Simulation summary

HSE06 predicts that Na2Sn2Ge2O7 in P-3 has a calculated electronic band gap of 2.74 eV. DD-RSH-CAM, as a correction to r2SCAN predicts that the (010) facet of BiCa2Na3O6 in #70 has a depth of the valence band maximum below the vacuum level from DD-RSH-CAM of 6.81 eV and a DD-RSH-CAM electron affinity of 1.94 eV. r2SCAN+rVV10 predicts that K3O12U4 in #229 has a density ρ of 6.81 g/cm3, an energy relative to the most stable decomposition products of 31 meV/atom and an energy of cohesion of 6.43 eV atom⁻¹. r2SCAN+rVV10 predicts that the (023) facet of C2PbZr4 in #63 has a work function of 3.62 eV. r2SCAN+U predicts that the (010) facet of AsCaFeO5 in #19 has a surface energy per unit area of 0.71 J m-2. HSE06 gives BiCsMgSe3 in #63 a calculated Eg (direct) of 1.67 eV and a calculated band gap with SOC of 1.05 eV. r2SCAN predicts that CuNiSi2U in #119 has a V/N of 15.3 Å3/atom. r2SCAN gives CsErFeSe3 in Cmcm (remark: 4f moments left out) a magnetic moment of 0.00 Bohr magnetons per atom.